Calculated properties

Formula	Symmetry	System	Method	Result	measured
211 MAX phase V2AlC	-	under uniaxial strain of +3% in the [0001] direction	PBEsol	density of states within about 0.2 eV of the Fermi level 0.564 states/eV per atom; energy relative to the unstrained cell 9.429 meV/atom; uniaxial stress, positive in tension 8.390 GPa	-
BaSrTi2O6	Amm2	-0.5% uniaxial strain along [100]	rev-vdW-DF2	calculated band gap 2.1 eV	Ba0.5Sr0.5TiO3 (alloy, Pm-3m): optical gap 3.96 eV (film)
Sn6PbSi3	No. 8	under uniaxial strain of -1.5% in the [100] direction	r2SCAN+D3(BJ)	density of states within about 0.2 eV of the Fermi level 0.019 states/eV per atom	-
MgZnSi2O6	No. 8	(100) in-plane biaxial strain of +1.5%	PBE0@PBE	calculated band gap 6.3 eV	-